| Formula | Space group | System | Method | Result |
|---|---|---|---|---|
| Al1 Rh2 Ta1 | I4/mmm, No. 139 | neutral Al-on-Rh antisite defect, 32-atom cell | GGA-PBEsol | mean density of states in a window of roughly ±0.4 eV centred on EF 0.535 states/eV per atom |
| As2 Ga7 Sb5 | Cm, No. 8 | - | ωB97X | calculated widest band gap in the vicinity of the Fermi level 4.017 eV; calculated HOMO-LUMO gap 4.017 eV |